Simulation summary

4H-SiC slab with SiO2-covered polar surfaces, C atom (bonded to 3 Si at 1.77 to 1.78 Å; 2.1 Å from the defect's centre; 5.7 Å into the 4H-SiC from the interface at the C face (000-1) of 4H-SiC) (the lower in binding energy of 2 such) at a Si vacancy (charge -3; spin moment 1 μB; 6.4 Å into the 4H-SiC from the interface at the C face (000-1) of 4H-SiC) in a stack
functional: HSE06
remark: one small model of the interface
q_C (IAO, ground state): -1.19 e